DFT results

r2SCAN-D4//ωB97X-D3(BJ) run on oxidative addition reaction Rh(acac)(g) + SiH₂Cl₂(g) → Rh(SiH₂Cl)(acac)Cl(g), acac: acetylacetonate (remark: the same calculation in ωB97M-V missed its lab check on activation energies; a ground state's spin is unsure) finished: 298 K enthalpy of the transition structure for elementary step 2 of 2 on the singlet PES relative to infinitely separated reactants = -195.6 kJ mol⁻¹
r2SCAN ΔSCF on r2SCAN+rVV10 geometries run on gaseous bis(ethylcyclopentadienyl)ruthenium (Ru(EtCp)2), Ru atom (bonded to 10 C), isolated molecule (remark: its lab check passed, but lacked some of these elements; less sure for a transition metal in a compound) finished: core-level Ru 3d5/2 binding-energy shift (relative to Ru bonded to 10 C in gaseous RuCp2) = -0.28 eV, initial-state part of the Ru 3d5/2 shift (relative to Ru bonded to 10 C in gaseous RuCp2) = -0.11 eV, final-state (screening) part of the Ru 3d5/2 shift (relative to Ru bonded to 10 C in gaseous RuCp2) = -0.17 eV
rev-vdW-DF2 on r2SCAN+rVV10 geometries run on single Al atom on freestanding monolayer h-BN with a single B vacancy whose 3 rim atoms are exchanged for O (remark: not checked against measurements) finished: Eb for penetration through the sheet, from the landing site = 1.42 eV
ωB97M-V//ωB97X-D3(BJ) run on gaseous TiCp(OMe)3, name: (cyclopentadienyl)trimethoxotitanium finished: Ti 3d contribution to the orbital occupied by the extra electron at the optimized anion geometry = 80 %, C 2p contribution to the orbital occupied by the extra electron at the optimized anion geometry = 6 %, O 2p contribution to the orbital occupied by the extra electron at the optimized anion geometry = 6 %, weight of the relaxed anion's excess-electron orbital outside the span of the occupied free-atom shells = 5 %, r.m.s. radius of the attached electron's orbital in the geometry-optimised anion = 1.3 Å
HSE run on cubic Y₂O₃ in Ia3̄, Naᵢ (remark: this charge state isn't settled) finished: d_min(Na–O), q = +1 = 2.31 Å, d_min(Na–O), q = -1 = 2.30 Å
rev-vdW-DF2 run on stepped Rh(211) with one Rh atom at a depth of 0.7 Å replaced by N, N relaxes off the site (remark: metastable, as a structure with a displaced host atom lies over 1 eV lower) finished: h_N above the clean-surface top atomic plane = -0.29 Å, N off-centering distance = 1.34 Å, shortest d(N–Rh) = 1.86 Å, Bader net atomic charge Q(N) = -0.65 e, largest shift in a host atom's position = 0.26 Å
GGA-PBEsol run on perovskite cell of 8 CaTiO₃ units with 5 of its titanium atoms replaced by zirconium, one quasi-random cell, stress-free (remark: not checked against measurements) finished: excess energy over a mechanical mixture of 0.375 perovskite CaTiO₃ and 0.625 perovskite CaZrO₃ = 64.4 meV per formula unit
r²SCAN run on hydrogen interstitial defect in a-In-Zn-O, In/Zn = 1/3, 153-atom sample no. 3 (remark: a learned potential made the glass; the activation energy is too high, to judge by measurements) finished: effective long-range hopping barrier with the deepest site as energy zero, charge +1 = 1.45 eV
HSE run on polar o-HfO₂ with 3.12% of the cations replaced by Sn, stress-free, one quasi-random Hf31SnO64 cell (remark: not checked against measurements) finished: mean optical dielectric constant = 4.42
PW6B95-D3(BJ)//ωB97X-D3(BJ) run on product-side complex on the gas-phase silylation pathway from IrCl₃ + Si₂H₆ to Ir(SiH₃)Cl₂ + SiH₃Cl, triplet (remark: not checked against measurements; strong spin-orbit coupling is left out) finished: 298 K enthalpy referenced to the isolated reactants = -191.9 kJ mol⁻¹
rev-vdW-DF2 run on reaction NH* → H* + N* on Si-terminated TiSi(210) (axes b < c < a) (remark: this method missed its lab check) finished: activation energy from the adsorbed reactant = 1.50 eV
LAK on r2SCAN geometries run on amorphous Ga-Zn oxide (Ga:Zn = 1:5), O atom (bonded to 4 Zn; 3.13 Å from the defect) at an O vacancy (charge 0; the missing O was bonded to 4 Zn; nearest metals Zn at 1.6 Å, Zn at 1.7 Å, Zn at 1.7 Å, Zn at 1.9 Å and Zn at 3.7 Å) (remark: such values missed their lab check; a learned potential made the glass; the sign means little, as η is near 1) finished: nuclear quadrupole coupling constant C_Q of ¹⁷O = -1.90 MHz
r²SCAN run on InGaZnO₄ in a low-density amorphous state at 5.24 g/cm³, O atom (bonded to 2 In and 2 Zn; 3.32 Å from the defect) at interstitial H (charge +1; as a hydroxyl; nearest metals Zn at 2.5 Å, Zn at 2.5 Å, In at 2.8 Å, In at 2.8 Å and Ga at 2.9 Å) (remark: not checked against measurements; a learned potential made the glass; includes a lasting rearrangement of the glass; without the cell's charged background, about 0.2 eV higher per unit of positive charge; with the core hole its sign may differ) finished: initial-state oxygen 1s core-electron binding energy minus its mean value in the film without defects = 0.04 eV, initial-state contribution to the O 1s binding energy shift, referenced to the same atom with no defect present = 0.02 eV
TASK on r2SCAN+rVV10 geometries run on MFM capacitor at V = 0 (film: Pca21 ZrO₂ (001), both electrodes: W (110)), 8 cation planes thick, bcc W strained to fit the film, abrupt single-domain model, polarization counted from cubic fluorite (remark: the same calculation in r2SCAN+rVV10 missed its lab check; includes any change in the interface's bonding) finished: change in electron Schottky barrier height on polarization reversal (P away from minus toward the electrode) = -0.16 eV
ωB97M-V/SMD//B3LYP-D4 run on cleavage of the Sc–O bond by HCl in water for the Sc(OH)F(H₂O)-OSc(OH)₂(H₂O) cluster model of Sc₂O₃, 3 further explicit waters, etchant at 1 mol/L, its parts already together, a path on which the metal first binds the new group (remark: this method missed its lab check; includes the metal's uptake of water; the metal may hold too few waters; forms with a further bridge, which can be much lower, were left out) finished: electronic energy of the pre-reaction complex with respect to the separated reactants = -210.3 kJ mol⁻¹, electronic energy of INT1 (scissile bond intact, new group other than water bound to the metal) relative to the isolated reactants = -203.6 kJ mol⁻¹, electronic energy of the transition state involving 2 hydrogen transfers (TS2) referenced to the infinitely separated reactants = -144.9 kJ mol⁻¹, Eel(INT2) − Eel(separated reactants) with the bond intact and a new non-H2O ligand on the metal = -164.0 kJ mol⁻¹, electronic energy of the scandium–oxygen bond cleavage transition state (TS3) referenced to the infinitely separated reactants = -150.4 kJ mol⁻¹, electronic energy ΔE of the product complex referenced to the free reactants = -174.1 kJ mol⁻¹
RPBE on r2SCAN geometries run on orthorhombic NiSi (nickel silicide) in Pnma, Fe dissolved, rich limits set by the pure elements or spontaneous vacancies, ignoring other compounds (remark: not checked against measurements) finished: activation energy for interstitial diffusion at equilibrium under Ni-rich conditions, referenced to the most stable site = 3.03 eV, activation energy for interstitial diffusion at equilibrium under Si-rich conditions, referenced to the most stable site = 3.95 eV
optB86b-vdW on r2SCAN geometries run on trigonal W₂C (tungsten carbide) in P3̄1m, Alᵢ (remark: not checked against measurements) finished: heat of solution of Al from bulk aluminum = 4.44 eV
r²SCAN run on Σ27 (552)[1-10] symmetric tilt grain boundary in bcc Fe (remark: r2SCAN probably overstates its magnetism) finished: nearest-neighbour Fe–Fe distance = 2.32 Å
r2SCAN+rVV10 run on AlN(0001) with three NH₂ and one NH₃ per four surface Al atoms, reaction N-H* + Ru(EtCp)2 → N-Ru(EtCp)* + EtCpH (Ru(EtCp)2 = bis(ethylcyclopentadienyl)ruthenium), 1.00 nm² cell (remark: this method missed its lab check on barriers; a lower path may exist; crowded by its periodic images; the polar slab has an unscreened field) finished: activation barrier relative to the adsorbed state = 3.57 eV
CCSD(T)//ωB97X-D3(BJ) run on the gas-phase dissociative electron attachment e⁻ + GeBr4 → GeBr3⁻ + Br (remark: not checked against measurements) finished: Eth (thermochemical, 0 K) = -0.78 eV
transition-state theory on rev-vdW-DF2//r2SCAN+rVV10 (no better than guessing on published processes) run on clean tungsten (110) versus OH-terminated amorphous SiO₂ (4.1 OH/nm²), initial uptake of trimethylaluminium after the inhibitor (dimethylamino)trimethylsilane (100 Pa; a layer with a one-molecule gap in each cell wherever it stays), precursor at 10 Pa (remark: this method missed its lab check on sticking probabilities; first steps on ideal surfaces, not a film's selectivity; one patch of a glass that a learned potential made; the slab has a lower form; this approach missed its lab check on selectivity; uptake on SiO2 is rough; uptake on W(110) may be too high) finished: log10 of the relative uptake rate on W(110) versus SiO₂ at 150 °C = 5.2, log10 of the relative uptake rate on W(110) versus SiO₂ at 250 °C = 5.4
rev-vdW-DF2//r2SCAN+rVV10 run on clean TiN(100), reaction [C4H9S]* + WF6 → F* + [C4H9S]WF5 at a full inhibitor layer of butanethiol (bound by BuSH → C4H9S* + ½ H2; 5.6 per nm²), 1.78 nm² cell (remark: not checked against measurements; other bonds change too; the reference layer relaxed to a lower form) finished: reaction energy between isolated reactants and isolated products = 1.10 eV
r2SCAN+rVV10//rev-vdW-DF2 run on the reaction Ni(iPr-amd)2* → Ni(iPr-amd)* + iPr-amd* on Ni-terminated δ-Ni2Si(100) (axes b < a < c), iPr-amd: N,N'-diisopropylacetamidinate (remark: the same calculation in rev-vdW-DF2 missed its lab check; DFT didn't follow the whole path) finished: activation energy from the adsorbed reactant = 0.83 eV, transition-state energy referenced to the vapor-phase reactant = -2.80 eV
HSE06-D3(BJ)//r2SCAN+rVV10 run on (111) facet of SrF₂, reaction Sr* + F* + Sn(acac)2(g) → Sr(acac)* + SnF(acac)(g) at a top Sr atom (originally bonded to 7 F), 1.29 nm² cell (remark: not checked against measurements) finished: reaction energy for uptake of the ligand = 0.10 eV
r²SCAN run on monoclinic HfO₂, Ir_Hf, net spin 1 μB at charge -2 and 0 μB at charge -3 (remark: one charge is never the lowest (negative U); such barriers missed their lab check, and real ones can be far lower) finished: classical electron-capture energy barrier from the crossing of the configuration-coordinate curves, initial charge -2 = 0.05 eV, electron capture barrier from Marcus theory (initial charge state -2) = 0.06 eV
DFT-LDA run on t-HfO₂:Ba (P42/nmc) with 3.12% Ba on the cation sublattice and 1.56% charge-compensating V_O on the O sublattice, clamped to the polar phase's (111) plane at -3% biaxial strain, in its own lowest orientation, one quasi-random Hf31BaO63 cell (remark: the same calculation in r2SCAN+rVV10 missed its lab check; the tetragonal cell is distorted, and is tetragonal only on average) finished: average low-frequency dielectric constant at constant strain = 24.9, clamped static out-of-plane κ for a fourfold axis about 55° to the film normal = 28.4, lowest principal clamped static permittivity ε^S = 20.2, intermediate principal static κ at fixed strain = 25.7, largest principal static dielectric constant at fixed strain = 28.8
r2SCAN+rVV10 run on one Cu atom on free-standing monolayer 1H-MoS2 with two S vacancies, one in each face and as close as they can be, at 6% biaxial tension, where it lands (remark: this method missed its lab check) finished: out-of-plane distance from the center plane of the sheet = 1.58 Å
rev-vdW-DF2 run on Ge(001)-(2×1):H surface (termination intact outside the sites involved), band of the symmetric Ge-H stretch of GeH3 bonded to Ge (one mode per cell) at the reacting site before the step GeH3* → GeH* + H2(g) (at the two atoms of one dimer (Ge-GeH3 and Ge-H)), 2.6 nm² cell finished: harm. freq. = 2037 cm^-1
HSE06 on r2SCAN geometries run on a-In–Ga–Zn–O with cation ratio In:Ga:Zn = 3:1:2, In atom (bonded to 5 O; 3.54 Å from the defect) at interstitial H (charge -1; as a hydroxyl; nearest metals Zn at 2.4 Å, Zn at 2.4 Å, Zn at 2.5 Å, In at 2.8 Å and In at 2.9 Å) (remark: such values missed their lab check, which had only other elements; a learned potential made the glass; metals trap two of the electrons, and in HSE06 such forms are almost never as stable as charge +1) finished: QCC C_Q for In-115 = 420 MHz
harmonic transition-state theory on r2SCAN+rVV10//rev-vdW-DF2 run on the reaction Ru(acac)2(CO)2* → Ru(CH3C(O)CHC(CH2)O)(acac)(CO)2* + H* on Ru(0001) precovered with 1.9 acac per nm², 1.59 nm² cell, acac: acetylacetonate (remark: the same calculation in rev-vdW-DF2 missed its lab check on clean surfaces' barriers; any barrier to entering the layer is left out; may be too fast, as any rise to the separated fragments isn't counted) finished: log₁₀ of the reaction probability per gas-surface collision at 300 °C, without blocking by the layer = 0.0
HISS run on an O vacancy with added 2 H near the interface of amorphous SiO2 on amorphous InGaZnO4, 2.2 Å into the amorphous InGaZnO4 from interface 1 (remark: one site in one model; one charge is only metastable; the glass itself may hold the carrier; the passivant doesn't stay bonded at the defect; includes a wider rearrangement of the stack; an unsure charge correction; the same calculation in HSE06 missed its lab check) finished: E(+4/+2) − EV, with EV of amorphous InGaZnO₄ = 3.60 eV
DFT-LDA run on polar o-ZrO₂ with 6.25% of the cations replaced by Ge, stress-free, one quasi-random Zr30Ge2O64 cell, lowest unconstrained path found for polarization reversal in 32 formula units (remark: not checked against measurements; the path passes a structure below both polar states) finished: polarization switching barrier = 5.5 meV per formula unit